LAK on r2SCAN geometries gives an O atom (bonded to 2 In and 1 Ga; 3.57 Å from the defect) at an O vacancy (charge 0; the missing O was bonded to 3 In; nearest metals In at 1.8 Å, In at 2.0 Å, In at 2.6 Å, Ga at 3.4 Å and Ga at 4.0 Å) in amorphous In-Ga-Zn-O (In:Ga:Zn = 1:2:1) (remark: such values missed their lab check; a learned potential made the glass; includes a lasting rearrangement of the glass) a ¹⁷O quadrupole coupling constant (C_Q) of 4.47 MHz.
r2SCAN predicts that an O atom (bonded to 1 Ga and 2 Zn; 3.59 Å from the defect) at an O vacancy holding one H (charge +1; as H on metal; the missing O was bonded to 1 In and 3 Zn; nearest metals Zn at 1.7 Å, Zn at 1.9 Å, In at 2.2 Å, Zn at 2.5 Å and Ga at 3.6 Å) in amorphous In-Ga-Zn-O (In:Ga:Zn = 1:1:4) (remark: not checked against measurements; a learned potential made the glass; without the cell's charged background, about 0.2 eV higher per unit of positive charge; with the core hole its sign may differ) has an O 1s XPS binding energy shift (initial-state approximation) referenced to the mean of all O sites in the defect-free film of -0.21 eV and an initial-state oxygen 1s core-electron binding energy minus that of the same atom without the defect of -0.01 eV.